Calculated properties

* Ni deposited on Ni(111) by thermal ALD, precursor Ni(dmap)2, co-reactant NH₃, doses: 10 Pa for 2 s then 100 Pa for 10 s, with 5 s purges, dmap: 1-dimethylamino-2-propoxide: a mean-field microkinetic model on rev-vdW-DF2 (worse than guessing on published processes) (remark: this model missed its lab check; may miss an oxide, with no Hubbard U; the model has no sink for the precursor's carbon, so any that stays limits growth; saturation is unsure, as dense layers rebuild the surface; unlimited, CVD-like growth from an endless supply of gas, with solid C favoured) net growth per cycle (GPC) of Ni at 400 °C 63 atoms/nm²